According to PET-OMat-S (machine-learned potential), MnFeAgAl3 (I4/mmm) has an average volume per atom of 13.9 Å³/atom.